## AgLi3Np2Se6 (C2/m)
DFT-r2SCAN results
cohesive energy E_c: 4.02 eV atom⁻¹
ρ: 6.47 g/cm³

## CeCu2O2Se2Y (P4mm)
DFT-r2SCAN results
cohesive energy E_c: 5.49 eV atom⁻¹
ρ: 6.65 g/cm³

## GeNa2PaTe4 (P2/m)
r2SCAN+rVV10 results
cohesive energy E_c: 3.75 eV atom⁻¹
ρ: 5.77 g/cm³

## Ba4Rh (P2/m)
r2SCAN+rVV10 results
cohesive energy E_c: 3.12 eV atom⁻¹
DOS at E_F: 0.77 per eV per atom
unrenormalized Sommerfeld coefficient γ_0: 9.05 mJ/(mol K²)
ρ: 4.31 g/cm³